aqueous [PtCl(OH)2(H2O)]⁻, square planar, singlet | B3LYP-D4/C-PCM with 12 explicit outer waters | mean bond length ⟨Pt–Cl⟩ 2.360 Å | average platinum–hydroxide bond distance 2.021 Å | mean Pt–O(aqua) distance 2.091 Å | number of hydrogen bonds donated to outer-sphere water molecules 3 | number of H-bonds accepted from outer-shell waters 7